DFT results

calcium titanium oxide Ca₄Ti₃O₁₀ (space group I4/mmm), at 5 GPa | SCAN | calculated band gap E_g 2.39 eV
Co2NiCuAl4 (space group Amm2) | WC | average DOS within approximately ±0.2 eV of the Fermi level 0.496 states/eV per atom
RbScI₄O₁₂ (space group C2) | MACE-MPA-0 (machine-learned potential) | cell volume per atom 19.2 Å^3/atom
Ga5PAs4 (space group Imm2), -1.5% biaxial strain in the (001) plane | PET-OMat-S (machine-learned potential) | cell volume per atom 22.8 Å^3/atom
Mn₂AgAl₃ intermetallic (space group P4/mmm), -4.5% uniaxial deformation along [001] | SCAN+rVV10 | net magnetization 0.84 Bohr magnetons per atom
scandium gallium germanide ScGaGe (space group Cmcm) | r2SCAN | density ρ 5.731 g/cm3 | average nearest-neighbor distance 2.743 Å | lattice constant a 3.932 Å | unit-cell parameter b 10.02 Å | c 5.511 Å | average Ga-site bond length (12 nearest neighbors) 2.945 Å
cadmium tin telluride Cd₄SnTe₅ (space group R3̄m) | SevenNet-l3i5 (machine-learned potential) | bulk modulus B 46 GPa
magnesium cyanamide (space group R3̄m), uniaxial strain ∥ [0001]: -3%, transverse dimensions constant | PBEsol | electron effective mass m* 0.97 m₀
iron cobalt nickel boride Fe₂CoNiB₄ (space group Amm2), -1% isotropic strain within the (010) plane | PBEsol | lattice constant a 5.953 Å | unit-cell parameter b 2.862 Å | c 7.155 Å | density ρ 7.425 g/cm3 | average nearest-neighbor distance 1.933 Å | shortest B–neighbor distance in the first coordination shell 1.806 Å
ordered PbZnS₀.₅Te₁.₅ (space group R3m) | HSE06 | calculated band gap E_g 1.04 eV
Co₃Cu intermetallic (space group P6₃/mmc) | PBEsol | density ρ 9.383 g/cm3 | average nearest-neighbor distance 2.460 Å | lattice constant a 4.945 Å | c 4.018 Å | average Cu-site bond length (12 nearest neighbors) 2.471 Å
InB4N5 (space group Imm2) | r2SCAN | electron effective mass m* 0.51 m₀
calcium niobium oxide Ca₂NbO₃ (space group Immm), same cell size and shape as Ca₂VO₃ | LDA (remark: doubtful: a missing or small moment may come from starting with too little spin, or none) | average DOS within approximately ±0.4 eV of the Fermi level 0.460 states/eV per atom
ordered BaZnGe₀.₅Sn₀.₅ (space group P6̄m2), +3% uniaxial deformation along [0001] | HSE06 | average DOS within approximately ±0.2 eV of the Fermi level 0.205 states/eV per atom
americium antimonide (space group R3̄m) | SCAN+rVV10 | net magnetization 0.00 Bohr magnetons per atom
magnesium niobium oxide Mg₃Nb₂O₈ (space group C2/m), -3% uniaxial deformation along [100] | HSE06 | calculated direct band gap 6.070 eV | median energy of optical transitions 10.03 eV